Simulation summary

compound & system & functional & remark & O 1s binding energy relative to the average for oxygen in the defect-free film [eV] \\
\hline
amorphous InGaZnO4 of low density (5.53 g/cm³) & O atom (neighbours Zn at 1.91 Å (which has 4 O), Zn at 2.04 Å (5 O), Zn at 2.06 Å (4 O), In at 2.14 Å (6 O)), defect-free, quenched sample 1 & HSE06 ΔSCF on r2SCAN geometries & not checked against measurements; a learned potential made the glass & 0.16 \\